Computed values

Q: What does HSE06-D3(BJ)//r2SCAN+rVV10 give for the etch step (*O)SiF3 + COF2(g) → *OCOF + SiF4(g) (COF2 breaking the last Si-O back bond; once the site has reacted with 1 HF) on F-terminated α-quartz SiO₂(0001) (9.7 F/nm²) (1.44 nm² cell) (remark: r2SCAN+rVV10 missed its lab check on barriers)?
A: The energy barrier from the adsorbed reactants to the transition state is 2.78 eV, the transition state energy ETS referenced to the free reactants is 2.56 eV, the E(TS) − E(adsorbed products) is 2.98 eV and the effective barrier (largest energy rise from an earlier to a later state along the pathway, including desorption) is 2.78 eV.

Q: What does ωB97M-V//r2SCAN+rVV10 give for the reaction SiH3CH3(g) → SiH3* + CH3* (dissociative adsorption; SiH3 goes to the Ge atom and CH3 to the Si atom) at the two atoms of one dimer (bare Si and bare Ge) on otherwise H-covered Si(001)-2×1 (2.36 nm² cell) (remark: r2SCAN+rVV10 missed its lab check on barriers)?
A: The activation barrier from the adsorbed state is 1.43 eV, the relative energy of the transition state (zero = separated reactants) is 0.80 eV, the reverse barrier is 3.11 eV and the overall reaction barrier, maximum energy rise from any state to a subsequent state is 1.43 eV.